- Li2TlAsI6(10-10) slab in R-3, 8.3 Å thick film: HSE computed direct gap E_g,dir 2.204 eV
- Sc3Ru3BP2(10-10) slab in P-62m, 5.6 Å thick film: HSE12s computed E_gap 0.00 eV
- BaCdAsF(100) slab in P4/nmm, 6.6 Å thick film: GGA-PBEsol electron affinity (EA) 2.97 eV
- Tl3TiOF5 in P1, neutral Va(Tl) (site 3 of 3), supercell size: 30 atoms: HSE average outward breathing displacement of the defect's nearest neighbours 0.059 Å, maximum displacement of a host atom from its unrelaxed position 0.873 Å
- Ga2AsBi(110) slab in I-42d, 10.6 Å thick film: r²SCAN computed direct gap E_g,dir 0.664 eV
- MnCo3 in I4/mmm: MACE-MPA-0 (machine-learned potential) enthalpy of formation 0.03 eV atom⁻¹
- perovskite LuGaO3(100) slab in Pnma, 11.0 Å thick film: TM (remark: doubtful: it includes the strain energy of another functional's geometry) surface energy per unit area 1.58 J m-2
- AgNCO in P21/m, Sb(O), on 1 of 8 sublattice sites: TASK (remark: doubtful: differences from other cells or methods may come from unequal k-meshes, smearings or other settings) maximum local spin moment 0.286 μ_B
- Y6C2PS3 in C2/m, N substituting for C, 1 in 6: HSE mean density of states in a window of roughly ±0.4 eV centred on E_F 0.177 states/eV per atom
- Hg2Zn2OF6 in Fd-3m, neutral O(i), supercell size: 44 atoms: HSE computed max. energy gap near E_F 2.224 eV, computed occupied-unoccupied gap 2.224 eV
- LuAlH5F in I4mm: PBEsol+D3(BJ) volume per atom 13.5 A^3/atom
- BaZn2Bi2 in P-3m1, Li(Zn), on 1 of 12 sublattice sites: r²SCAN a-axis lattice constant 4.702 Å, unit-cell parameter c 8.143 Å, ⟨d⟩ from the doped site to its 4 NNs 2.860 Å, change in cell volume per atom 0.100 %